Computed values

Calculations on NiPd2 (C2/m) (at 16 GPa) with PBEsol yield a density of states within about 0.2 eV of the Fermi level of 1.458 states/eV per atom, a spin polarisation near the Fermi level of -54.58 % and a largest spin moment on one atom of 0.833 μB.

Calculations on C<sub>14</sub>H<sub>14</sub>NiO<sub>16</sub> (P-1) with rVV10 yield a largest spin moment on one atom of 1.634 μB.

With LDA, we obtain for 2H-WSe2 (P63/mmc) (+1.12% shear strain between [11-20] and [1-100]) (remark: doubtful) a mean electron mass of 0.50 electron masses.

With rSCAN, we obtain for ZrW4Se10 (P-3m1) a calculated band gap of 0.00 eV.

Calculations on Mg<sub>2</sub>SnO<sub>4</sub> (I-42d) with B3LYP yield a calculated smallest direct gap of 4.165 eV.

With r²SCAN, we obtain for ScTiFe<sub>2</sub>C (P4/mmm) (remark: doubtful: a missing or small moment may come from starting with too little spin, or none) an energy of formation of 0.07 eV per atom.

Calculations on C7H3IN4 (P21) with r2SCAN+D3(BJ) yield a shortest distance from H to its first shell of neighbours of 1.080 Å and a longest distance from H to its first shell of neighbours of 1.082 Å.

With HISS, we obtain for Ca<sub>2</sub>Ir<sub>4</sub>InGe<sub>3</sub> (P-4m2) a density of states within about 0.2 eV of the Fermi level of 0.306 states/eV per atom.